Simulation summary

Tin substituting for carbon (SnC) in 4H-SiC (4H polytype, hexagonal (h) C site, charge +1, 1 unpaired electron) was studied in HSE06 (remark: rough, as its electronic state depends on the k-points), where its on-site force constant of Sn (softest direction) equals 19.0 eV/Å², its on-site force constant of Sn (intermediate direction) equals 24.8 eV/Å² and its on-site force constant of Sn (stiffest direction) equals 27.0 eV/Å².

Within r2SCAN, tin substituting for gallium (SnGa) in GaSb-I (charge +1) is found to have an on-site force constant of Sn (in any direction) of 9.2 eV/Å².

Sn on In's site in bixbyite In2O3 (space group Ia-3) (S6-symmetric In site, charge +1) was studied in r2SCAN, where its on-site force constant of Sn (softest direction) equals 17.7 eV/Å², its on-site force constant of Sn (intermediate direction) equals 27.2 eV/Å² and its on-site force constant of Sn (stiffest direction) equals 27.2 eV/Å².